* Pd$_{2}$Ge [P31m], Ni substituting for Ge (site 1 of 2), on 1 of 9 sublattice sites: r²SCAN+rVV10 substitution energy E$_{sub}$ 2.4 eV
* AlCo$_{2}$YC [Cmcm], Cu substituting for Co, on 1 of 12 sublattice sites: r2SCAN substitution energy E$_{sub}$ 0.4 eV
* epsilon-TiO, Gd substituting for Ti (6-fold site), on 1 of 18 sublattice sites: vdW-DF2 (remark: doubtful: it includes the strain energy of another functional's geometry) substitution energy E$_{sub}$ 0.4 eV
* MoSCl$_{3}$ [P$\bar{1}$], Se substituting for Cl (site 2 of 3), on 1 of 24 sublattice sites: r²SCAN+D3(BJ) substitution energy E$_{sub}$ 1.3 eV